First-principles data

compound  symmetry  system  functional  remark  electron work function [eV]
(110)-oriented cubic Rb3Bi surface  Fm-3m, no. 225  t_film = 15.8 Å  PBEsol+D3(BJ)  doubtful  2.56
Ca2Pd3Sb2  C2/m  (100) surface, 9.9 Å film  hybrid DFT (HSE06)  -  3.62
Ba3Au4  -  (010) film, about 12 Å thick  hybrid DFT (HSE06)  doubtful: this k-mesh is coarse for a metal  2.50
(010)-oriented Hf2ZrCN2 surface  Immm, no. 71  t_film = 11.4 Å  r²SCAN+SOC  -  2.40
(11-20)-oriented LaNiSi2 surface  R-3m, no. 166  t_film = 7.8 Å  TM  -  3.57
(110)-oriented Y2PtAl surface  P4/mmm, no. 123  t_film = 7.5 Å  DFT (PBEsol)  -  3.65
(001)-oriented TaNbC2 surface  I4_1/amd, no. 141  t_film = 8.9 Å  DFT (r2SCAN)  -  3.53
BaAuSn  -  (11-20) film, about 12 Å thick, with Si for the outermost Sn  DFT (r2SCAN)  -  3.09
(001)-oriented Sr8N4O surface  F-43m, no. 216  t_film = 16.2 Å  DFT (PBEsol)  -  2.61
(100)-oriented MnAg3Se4 surface  I-42m, no. 121  t_film = 11.7 Å  AM05  -  5.39
(010)-oriented RuIrCo3 surface  Imm2, no. 44  t_film = 5.3 Å  hybrid DFT (HSE06)  doubtful  4.55
(001)-oriented Ca4Sn2N surface  I4_1/amd, no. 141  t_film = 14.3 Å  HSEsol  -  3.99
(010)-oriented Pt2AuZn6 surface  C2/m, no. 12  t_film = 5.7 Å  DFT (PBEsol)  -  4.56
HfPdAs  P-62m  (10-10) surface, 23.0 Å film  rev-vdW-DF2  -  4.00
(100)-oriented La5P4Sb surface  C2/m, no. 12  t_film = 18.6 Å  DFT (r2SCAN)  -  2.81
ScPt2In  -  (110) slab, ≈9 Å thick, In → Al substitution at the outermost In sites  MS0  -  4.22
Ca3Pd2Au7  C2/m  (100) surface, 9.0 Å film  MS0  -  3.92
(100)-oriented ScZr2Fe surface  Pnma, no. 62  t_film = 9.4 Å  DFT (PBEsol)  -  3.53
PdTaF6  C2/m, no. 12  atomically thin sheet, 1-layer-thick film  r²SCAN+D3(BJ)  -  6.13
(001)-oriented SrLaCo surface  Cmcm, no. 63  t_film = 7.9 Å  DFT (r2SCAN)  -  2.42
Zr2Se3Te  -  neutral Se vacancy (site 3 of 3) in a sheet, 24-atom supercell  DFT (PBEsol)  doubtful  4.86
(110)-oriented MgPd5Ag4 surface  P4/mmm, no. 123  t_film = 4.5 Å  vdW-DF-C09  doubtful  4.76
K4ZnSb2  R-3m  (10-10) surface, 6.9 Å film  hybrid DFT (HSE06)  -  2.93
(11-20)-oriented Sr4Te3 surface  R-3m, no. 166  t_film = 11.5 Å  hybrid DFT (HSE06)  -  2.52
Fe6AlSi5  Immm  (001) surface, 11.7 Å film  DFT (r2SCAN)  doubtful: the cells may be in different spin or electronic states, so their differences needn't come from the stated change  4.86
(100)-oriented CaZn3Ga surface  I4mm, no. 107  t_film = 8.3 Å  DFT (PBEsol)  -  3.52
Ba2Ag  -  (100) slab, ≈12 Å thick, Ag → Cu substitution at the outermost Ag sites  AM05  -  1.15
(110)-oriented NiCuZnAl surface  F-43m, no. 216  t_film = 6.1 Å  DFT (r2SCAN)  -  4.79
(100)-oriented SrIn8 surface  I4/mmm, no. 139  t_film = 14.7 Å  DFT (PBEsol)  -  3.84
AgSeO3  -  atomically thin sheet  DFT (r2SCAN)  -  5.97
(10-10)-oriented BaCu2In surface  P6_3/mmc, no. 194  t_film = 11.7 Å  DFT (PBEsol)  -  2.88
CoSeBr  Pmmn, no. 59  atomically thin sheet, 1-layer-thick film  rVV10  -  5.85